DFT results

| compound | case | method | remark | result |
|---|---|---|---|---|
| a 5-layer stack of BN in Ab Ba Ac Cb Bc stacking | sites lettered from the bottom, anions in capitals | r²SCAN+rVV10 | - | interlayer gap d between layers 1 and 2 from the bottom, measured between facing atomic planes 3.285 Å; interlayer gap d between layers 2 and 3 from the bottom, measured between facing atomic planes 3.261 Å; interlayer gap d between layers 3 and 4 from the bottom, measured between facing atomic planes 3.265 Å; interlayer gap d between layers 4 and 5 from the bottom, measured between facing atomic planes 3.289 Å |
| stack of α-In2Se3-type In2S3 (fourfold side down), α-In2Se3-type In2S3 (fourfold side up) and α-In2Se3-type In2S3 (fourfold side down) (bottom to top) in AbBcA BcAaB AbBcA stacking | sites labeled bottom to top, uppercase for anions and lowercase for cations | r²SCAN+rVV10 | not checked against measurements | interlayer gap d between layers 1 and 2 from the bottom, measured between facing atomic planes 2.957 Å; interlayer gap d between layers 2 and 3 from the bottom, measured between facing atomic planes 3.051 Å |